DFT results

CsLiCu2Br4 [I222] by PBEsol → atomic volume 30.9 A^3/atom
Cs2GeF2Cl4 [I4/mmm] by PBEsol → atomic volume 27.4 A^3/atom
ordered Ga0.8Al0.2P [R3m] by r²SCAN → atomic volume 20.3 A^3/atom
Ca3AuIn3Si2 [P-62m] by PBEsol → atomic volume 22.4 A^3/atom
SiGeBi2Te6 [P31m] by MACE-MPA-0+D3(BJ) (machine-learned potential) → atomic volume 32.1 A^3/atom
Ba4S3O [P-43m] by r²SCAN → atomic volume 38.0 A^3/atom
BaTlAs [P3m1] by PBEsol → atomic volume 32.3 A^3/atom
Cr2Fe [Fmmm] by PBEsol → atomic volume 11.0 A^3/atom
Sc6N5 [C2/m] by MACE-MPA-0 (machine-learned potential) → atomic volume 12.7 A^3/atom
Ba2SrSi3O9 [R-3m] by HSE06 → atomic volume 11.4 A^3/atom
AgRu [R-3m] by CHGNet 0.3.0 (machine-learned potential) → atomic volume 16.1 A^3/atom
FeNi6 [R-3] by r²SCAN+rVV10 → atomic volume 10.6 A^3/atom
Lu2Rh5B4 [Fmmm] by PET-OMAD-S (machine-learned potential) → atomic volume 13.0 A^3/atom
Co2Ni3Cu2 [Cm] by PBEsol → atomic volume 10.6 A^3/atom
Ti4Fe2PdPtSb4 [I-4] by HSE06 → atomic volume 17.9 A^3/atom
LiMgAs [F-43m] by PBEsol → atomic volume 19.4 A^3/atom